Simulation summary

Task: estimate the r2SCAN+rVV10//rev-vdW-DF2 result for adsorbed cyclo-CH2CH2CH2CH2CHCH on the (211) surface of iridium (remark: the same calculation in rev-vdW-DF2 missed its lab check on binding energies).
Answer: G_ads (harmonic), 10 Pa, 200 °C -1.21 eV, G_ads (harmonic), 10 Pa, 300 °C -0.94 eV and G_ads (harmonic), 10 Pa, 400 °C -0.67 eV